Formula, Symmetry, Case, Method, Density of states within about 0.2 eV of the Fermi level [states/eV per atom]
Nb5Te4, I4/m, "(110) surface, 21.8 Å film", SOGGA, 0.608
Cu₂P(111), Fm3̄m, film 15.6 angstroms in thickness, TM, 0.445